At the DFT-LDA level, Pb<sub>4</sub>CdSTe<sub>4</sub> (R-3m) (under biaxial strain of +1.6% in the (0001) plane, other dimensions fixed) shows an energy relative to the unstrained cell of 5.673 meV/atom and a mean in-plane stress, positive in tension of 1.819 GPa.
According to SCAN+rVV10, 1T-TiS<sub>2</sub> (P-3m1) ([11-20], [1-100] shear strain component = +1.12%) has an energy relative to the unstrained cell of 0.539 meV/atom and a shear stress of 0.794 GPa.
According to vdW-DF-cx, Sc<sub>3</sub>AlN<sub>4</sub> (I4/mmm) (-0.5% (001) biaxial strain) has an energy relative to the unstrained cell of 0.845 meV/atom and a mean in-plane stress, positive in tension of -2.309 GPa.
At the PET-OMAD-S+D3(BJ) (machine-learned potential) level, Sn3S5Se (P31m) (+1.5% biaxial strain in the (0001) plane) shows an energy relative to the unstrained cell of 3.883 meV/atom and a mean in-plane stress, positive in tension of 1.883 GPa.